With r2SCAN, we obtain for Hf2Ni6Ga in P-3m1 an unscreened Drude plasma energy of 3.52 eV, a minimum unscreened plasma energy over polarizations of 3.07 eV, a first (lowest) plasmon energy of 15.23 eV, a −ε_1/ε_2 at 633 nm of 0.17, an α_s (opaque sample) of 38 % and a fraction of daylight transmitted by a 10-nm-thick film of 19 %.

With r2SCAN, we obtain for Nb2Pd9Bi in P4/mmm an unscreened Drude plasma energy of 2.70 eV, a minimum unscreened plasma energy over polarizations of 1.99 eV, a first (lowest) plasmon energy of 20.18 eV, an α_s (opaque sample) of 38 %, a fraction of daylight transmitted by a 10-nm-thick film of 14 % and a hyperbolic bandwidth of 0.00 eV.

With r2SCAN, we obtain for Ca3Ni6PdB2 in R-3m an unscreened Drude plasma energy of 2.63 eV, a minimum unscreened plasma energy over polarizations of 2.15 eV, a first (lowest) plasmon energy of 9.35 eV, a −ε_1/ε_2 at 633 nm of 0.25, an α_s (opaque sample) of 41 % and a fraction of daylight transmitted by a 10-nm-thick film of 29 %.

Calculations on Ni2InGa in P4/mmm with r2SCAN yield an unscreened Drude plasma energy of 6.62 eV, a minimum unscreened plasma energy over polarizations of 6.00 eV, a first (lowest) plasmon energy of 13.32 eV, an α_s (opaque sample) of 42 %, a fraction of daylight transmitted by a 10-nm-thick film of 31 % and a hyperbolic bandwidth of 0.00 eV.

Calculations on La2Rh6SnB in R-3m with r2SCAN yield an unscreened Drude plasma energy of 3.16 eV, a minimum unscreened plasma energy over polarizations of 2.60 eV, a first (lowest) plasmon energy of 12.14 eV, a −ε_1/ε_2 at 633 nm of 0.38, an α_s (opaque sample) of 40 % and a fraction of daylight transmitted by a 10-nm-thick film of 27 %.

Calculations on YRhPtSi2 in I-4m2 with r2SCAN yield an unscreened Drude plasma energy of 4.03 eV, a minimum unscreened plasma energy over polarizations of 3.39 eV, a first (lowest) plasmon energy of 16.92 eV, a −ε_1/ε_2 at 633 nm of 0.17, an α_s (opaque sample) of 43 % and a fraction of daylight transmitted by a 10-nm-thick film of 30 %.

Calculations on SrMg2Pd in Cmcm with r2SCAN yield an unscreened Drude plasma energy of 4.53 eV, a minimum unscreened plasma energy over polarizations of 3.52 eV, a first (lowest) plasmon energy of 8.95 eV, a −ε_1/ε_2 at 633 nm of 1.4, an α_s (opaque sample) of 28 % and a fraction of daylight transmitted by a 10-nm-thick film of 45 %.

With r2SCAN, we obtain for La3Pd2Au4 in C2/m an unscreened Drude plasma energy of 3.94 eV, a minimum unscreened plasma energy over polarizations of 3.42 eV, a first (lowest) plasmon energy of 11.07 eV, a −ε_1/ε_2 at 633 nm of 0.12, an α_s (opaque sample) of 45 % and a fraction of daylight transmitted by a 10-nm-thick film of 42 %.

Calculations on SrRhSb in P21/c with r²SCAN+rVV10 yield an unscreened Drude plasma energy of 2.00 eV, a minimum unscreened plasma energy over polarizations of 1.57 eV, a first (lowest) plasmon energy of 12.39 eV, an α_s (opaque sample) of 50 %, a fraction of daylight transmitted by a 10-nm-thick film of 33 % and a hyperbolic bandwidth of 0.00 eV.

Calculations on Nb2GaB in P63/mmc with r2SCAN yield an unscreened Drude plasma energy of 3.53 eV, a minimum unscreened plasma energy over polarizations of 3.34 eV, a first (lowest) plasmon energy of 19.64 eV, an α_s (opaque sample) of 49 %, a fraction of daylight transmitted by a 10-nm-thick film of 25 % and a hyperbolic bandwidth of 0.00 eV.

With r²SCAN+rVV10, we obtain for BiSbP in P-1 an unscreened Drude plasma energy of 2.87 eV, a minimum unscreened plasma energy over polarizations of 1.84 eV, a first (lowest) plasmon energy of 15.85 eV, an α_s (opaque sample) of 41 %, a fraction of daylight transmitted by a 10-nm-thick film of 15 % and a hyperbolic bandwidth of 0.00 eV.

Calculations on YCu2B2C in I4/mmm with r2SCAN yield an unscreened Drude plasma energy of 5.14 eV, a minimum unscreened plasma energy over polarizations of 4.51 eV, a first (lowest) plasmon energy of 18.06 eV, an α_s (opaque sample) of 46 %, a fraction of daylight transmitted by a 10-nm-thick film of 39 % and a hyperbolic bandwidth of 0.00 eV.

Calculations on BaSc2Bi2S in P4/mmm with r²SCAN+rVV10 yield an unscreened Drude plasma energy of 2.90 eV, a minimum unscreened plasma energy over polarizations of 2.38 eV, a first (lowest) plasmon energy of 10.39 eV, an α_s (opaque sample) of 56 %, a fraction of daylight transmitted by a 10-nm-thick film of 29 % and a hyperbolic bandwidth of 0.00 eV.

Calculations on BaCaPd2P2 in P-3m1 with r2SCAN yield an unscreened Drude plasma energy of 4.76 eV, a minimum unscreened plasma energy over polarizations of 1.30 eV, a first (lowest) plasmon energy of 3.34 eV, an above-plasmon transparency window width of 0.00 eV, a −ε_1/ε_2 at 633 nm of 0.04 and an α_s (opaque sample) of 48 %.

Calculations on TiAu2Zn6 in C2/m with r2SCAN yield an unscreened Drude plasma energy of 5.18 eV, a minimum unscreened plasma energy over polarizations of 5.00 eV, a first (lowest) plasmon energy of 12.22 eV, a −ε_1/ε_2 at 633 nm of 0.01, an α_s (opaque sample) of 35 % and a fraction of daylight transmitted by a 10-nm-thick film of 15 %.

Calculations on La3Zn3Al2 in Cmcm with r2SCAN yield an unscreened Drude plasma energy of 2.34 eV, a minimum unscreened plasma energy over polarizations of 2.19 eV, a first (lowest) plasmon energy of 12.18 eV, a −ε_1/ε_2 at 633 nm of 0.12, an α_s (opaque sample) of 40 % and a fraction of daylight transmitted by a 10-nm-thick film of 20 %.

Calculations on Sc6NS2 in P21/c with r2SCAN yield an unscreened Drude plasma energy of 1.87 eV, a minimum unscreened plasma energy over polarizations of 1.41 eV, a first (lowest) plasmon energy of 12.67 eV, a −ε_1/ε_2 at 633 nm of 0.06, an α_s (opaque sample) of 52 % and a fraction of daylight transmitted by a 10-nm-thick film of 39 %.

Calculations on Mg14AgAl in P4/mmm with r2SCAN yield an unscreened Drude plasma energy of 6.63 eV, a minimum unscreened plasma energy over polarizations of 6.46 eV, a first (lowest) plasmon energy of 11.09 eV, a −ε_1/ε_2 at 633 nm of 3.1, an α_s (opaque sample) of 11 % and a fraction of daylight transmitted by a 10-nm-thick film of 23 %.

Calculations on SmPdZn in P-62m with r2SCAN yield an unscreened Drude plasma energy of 3.75 eV, a minimum unscreened plasma energy over polarizations of 3.25 eV, a first (lowest) plasmon energy of 12.56 eV, a −ε_1/ε_2 at 633 nm of 0.37, an α_s (opaque sample) of 38 % and a fraction of daylight transmitted by a 10-nm-thick film of 31 %.

Calculations on Sn5PSe4 in I4/mmm with r²SCAN+rVV10 yield an unscreened Drude plasma energy of 3.51 eV, a minimum unscreened plasma energy over polarizations of 2.36 eV, a first (lowest) plasmon energy of 15.79 eV, an α_s (opaque sample) of 41 %, a fraction of daylight transmitted by a 10-nm-thick film of 9 % and a hyperbolic bandwidth of 0.00 eV.

With r2SCAN, we obtain for ZrSnSb in P4/nmm an unscreened Drude plasma energy of 4.38 eV, a minimum unscreened plasma energy over polarizations of 2.15 eV, a first (lowest) plasmon energy of 16.14 eV, an α_s (opaque sample) of 50 %, a fraction of daylight transmitted by a 10-nm-thick film of 23 % and a hyperbolic bandwidth of 0.00 eV.

Calculations on LaZnGa2Al in I-4m2 with r2SCAN yield an unscreened Drude plasma energy of 3.68 eV, a minimum unscreened plasma energy over polarizations of 3.54 eV, a first (lowest) plasmon energy of 13.61 eV, an α_s (opaque sample) of 40 %, a fraction of daylight transmitted by a 10-nm-thick film of 17 % and a hyperbolic bandwidth of 0.00 eV.

Calculations on GdRh3Si2 in P6/mmm with r2SCAN yield an unscreened Drude plasma energy of 4.97 eV, a minimum unscreened plasma energy over polarizations of 2.80 eV, a first (lowest) plasmon energy of 18.88 eV, a −ε_1/ε_2 at 633 nm of 0.00, an α_s (opaque sample) of 39 % and a fraction of daylight transmitted by a 10-nm-thick film of 27 %.

Calculations on Hf3AlB4 in Pmmm with r2SCAN yield an unscreened Drude plasma energy of 3.68 eV, a minimum unscreened plasma energy over polarizations of 3.23 eV, a first (lowest) plasmon energy of 20.93 eV, an α_s (opaque sample) of 47 %, a fraction of daylight transmitted by a 10-nm-thick film of 24 % and a hyperbolic bandwidth of 0.00 eV.